CrW3B4 in #1, B-site Ga (GaB) (site 4 of 4), 1 in 16
functional: PET-MAD-S 1.6 (machine-learned potential)
substitution energy: 2.6 eV

ZnPd14Sc in #123
functional: hybrid DFT (HSE06)
bulk modulus B_0: 164 GPa